DFT results

Sc<sub>2</sub>Ti<sub>3</sub>Sn<sub>4</sub> (space group P2<sub>1</sub>/c, no. 14) was studied in r2SCAN meta-GGA, where its volume equals 21.1 Å³ per atom.
BaCuSbSe<sub>3</sub> (space group Pbam, no. 55) was studied in r²SCAN+rVV10, where its volume equals 28.0 Å³ per atom.